Calculated properties

With r²SCAN, we obtain for W on In's site next to interstitial O in InGaZnO4 (P2/m) (Ga and Zn ordered in rows, charge +3, C1 symmetry, atom: the defect's O, with 1 O and 1 W as neighbours) (remark: further local modes may be missing) a highest single-atom vibrational wavenumber with all other atoms frozen of 772 1/cm, a second-highest vibrational wavenumber from the single-atom partial Hessian (all other atoms frozen) of 546 1/cm and an Einstein-oscillator wavenumber ν̃_E for one atom vibrating along its axis of smallest force constant in an otherwise rigid lattice of 217 1/cm.